Q: What does TM give for wurtzite aluminum nitride (space group P6_3mc, no. 186) (+1.5% shear strain between [1-100] and [11-20])?
A: The electron effective mass m* is 0.30 mₑ.